First-principles data

PdNiPtSi2 (Pmc2_1, orthorhombic)
functional: mBEEF
density of states within about 0.4 eV of the Fermi energy: 0.161 states/eV per atom
ΔH_mix relative to PdNi2Si2 (P4/mbm) and PdPt2Si2 (P4/mbm): 12.95 meV/atom

NaCl-type InP, indium-site yttrium (Y_In), site fraction 1/16
functional: r2SCAN+SOC
density of states within about 0.4 eV of the Fermi energy: 0.441 states/eV per atom

Ti4AuGaC2 (P-6m2, hexagonal), neutral vacant carbon site (Vac_C), periodic cell with 32 atoms
functional: hybrid DFT (HSE06)
remark: doubtful: the average over energy may be far from the value at the Fermi level itself, and can even change the other way
density of states within about 0.4 eV of the Fermi energy: 0.465 states/eV per atom

Pt6Ni5Al (C2/m, monoclinic), platinum-site iridium (Ir_Pt) (next to 1 Al, 7 Ni and 4 Pt), Ir doping level: 8.33%
functional: DFT (LDA)
density of states within about 0.4 eV of the Fermi energy: 1.454 states/eV per atom
spin polarisation in the vicinity of the Fermi level: -20.76 %
total spin moment m_s of the cell: 6.21 Bohr magnetons
maximum site-projected spin moment: 0.515 Bohr magnetons

Nb10Ga6C (P-31m, trigonal), gallium-site silicon (Si_Ga), site fraction 1/12
functional: DFT-PBEsol
density of states within about 0.4 eV of the Fermi energy: 0.522 states/eV per atom

CoAl4 (I4/mmm, tetragonal), neutral vacant aluminum site (Vac_Al) (13-fold site), periodic cell with 25 atoms
functional: HSEsol
density of states within about 0.4 eV of the Fermi energy: 0.300 states/eV per atom

Y2Co3Rh (R-3m)
functional: WC
remark: not the ground state
density of states within about 0.4 eV of the Fermi energy: 1.127 states/eV per atom
spin polarisation in the vicinity of the Fermi level: -32.21 %
maximum site-projected spin moment: 0.897 Bohr magnetons

YAu3 (Pmmn, orthorhombic)
functional: r2SCAN+rVV10
density of states within about 0.4 eV of the Fermi energy: 0.337 states/eV per atom

D019 TiAl3, neutral vacant aluminum site (Vac_Al), periodic cell with 48 atoms
functional: DFT (r2SCAN)
density of states within about 0.4 eV of the Fermi energy: 0.495 states/eV per atom

Ca2La2Ru (P2/m), Ir substituting for Ru, 1 in 6
functional: DFT (r2SCAN)
density of states within about 0.4 eV of the Fermi energy: 0.902 states/eV per atom

Ni3Si (Pm-3m, cubic), nickel-site rhodium (Rh_Ni), site fraction 1/24
functional: r2SCAN+rVV10
density of states within about 0.4 eV of the Fermi energy: 0.635 states/eV per atom

V2RhPt (Cmmm, orthorhombic), neutral vanadium-on-rhodium antisite defect, periodic cell with 32 atoms
functional: DFT (r2SCAN)
density of states within about 0.4 eV of the Fermi energy: 0.895 states/eV per atom

Ti6WIr5 (Cmmm, orthorhombic), neutral vacant iridium site (Vac_Ir) (site 2 of 3), periodic cell with 36 atoms
functional: DFT (r2SCAN)
density of states within about 0.4 eV of the Fermi energy: 0.684 states/eV per atom

Sr2AuZn4Al3 (P-4m2, tetragonal), neutral vacant aluminum site (Vac_Al) (4-fold site), periodic cell with 40 atoms
functional: sX-LDA
density of states within about 0.4 eV of the Fermi energy: 0.419 states/eV per atom

Mn3Rh2Se8 (C2/m)
functional: DFT (r2SCAN)
remark: not the ground state; doubtful: the average over energy may be far from the value at the Fermi level itself, and can even change the other way
density of states within about 0.4 eV of the Fermi energy: 0.253 states/eV per atom
spin polarisation in the vicinity of the Fermi level: 54.86 %

La8Si7Ge (Cm, monoclinic)
functional: vdW-DF-C09
density of states within about 0.4 eV of the Fermi energy: 0.807 states/eV per atom